Calculated properties

- Ga$_2$InCa$_5$ in Fmmm, Ca$_\text{Ga}$ (q = 0) defect, 32-atom cell, μ$_i$ = μ$_i$(pure element): PBEsol formation energy 1.77 eV
- (11$\bar{2}$0)-oriented InNi$_3$Mg$_2$ surface in P6$_3$/mmc, 7.6 Å slab: HSE06 density of states within about 0.2 eV of the Fermi level 0.341 states/eV per atom
- Ta$_4$N$_5$, (100)-oriented film, approximately 14 Å thick, with C on the outermost N sites: optPBE-vdW work function 3.96 eV
- Zn$_2$AuPt$_3$ in P4/mmm, V$_\text{Pt}$ (q = 0) defect (next to 4 Pt and 8 Zn), 24-atom cell, μ$_i$ = μ$_i$(pure element): optPBE-vdW (remark: doubtful: it includes the strain energy of another functional's geometry) formation energy 0.79 eV
- TiRb$_2$Br$_2$Cl$_4$ in I4/mmm: PBEsol volume 28.4 Å³ per atom
- Ge4S2SeTe in Cc, Sb substituting for Te, 1 in 4: LDA calculated widest gap near the Fermi level 0.369 eV, calculated gap between filled and empty levels 0.000 eV
- CdAg$_2$P$_2$S$_6$ in C2/c, ultrathin sheet, number of layers: 2: rVV10 ionization potential 6.28 eV
- (001)-oriented In$_2$Au$_8$Ge surface in Immm, 11.8 Å slab: PBEsol surface energy 1.02 J/m²